First-principles data

[PBE0-D3(BJ)] gas-phase reaction As(hmds)3 → As(hmds)2 + hmds, hmds: bis(trimethylsilyl)amido: As-N bond length to the leaving ligand in the reactant = 1.885 angstrom, Σ(Wiberg-Mayer bond orders) to the leaving ligand = 0.86, compliance-based force constant of the bond that breaks = 233 N/m, sum of Bader atomic charges over the leaving ligand in the reactant = -0.50 e, non-ZPE-corrected dissociation energy to fragments in their unrelaxed geometries = 324 kJ/mol
[PBE0-D3(BJ)] gas-phase reaction AsMe2(NEtMe) → AsMe2 + NEtMe: As-N bond length to the leaving ligand in the reactant = 1.854 angstrom, Σ(Wiberg-Mayer bond orders) to the leaving ligand = 0.90, compliance-based force constant of the bond that breaks = 279 N/m, sum of Bader atomic charges over the leaving ligand in the reactant = -0.49 e, non-ZPE-corrected dissociation energy to fragments in their unrelaxed geometries = 249 kJ/mol